Calculated properties

## orthorhombic CaMg2CrN4 (Pmn21)
DFT-r2SCAN results
specific isochoric heat capacity cv at T = 298 K: 0.721 kJ/(kg K)

## Sm2O3 (P-3m1)
DFT-r2SCAN results
specific isochoric heat capacity cv at T = 298 K: 0.296 kJ/(kg K)

## monoclinic C2H4O2N2 (P21/c)
r2SCAN+rVV10 results
specific isochoric heat capacity cv at T = 298 K: 1.13 kJ/(kg K)

## tetragonal Na5Dy4Si4O16F (I-4)
DFT-r2SCAN results
specific isochoric heat capacity cv at T = 298 K: 0.480 kJ/(kg K)

## BaCo2Sn2O7 (C2/m)
r2SCAN+U results
specific isochoric heat capacity cv at T = 298 K: 0.401 kJ/(kg K)

## monoclinic Cs2HAsO4·2H2O (P21/c)
DFT-r2SCAN results
specific isochoric heat capacity cv at T = 298 K: 0.472 kJ/(kg K)

## triclinic BaVO3 (P1)
r2SCAN+U results
specific isochoric heat capacity cv at T = 298 K: 0.423 kJ/(kg K)

## orthorhombic CsNaHfO3 (Cmcm)
DFT-r2SCAN results
specific isochoric heat capacity cv at T = 298 K: 0.328 kJ/(kg K)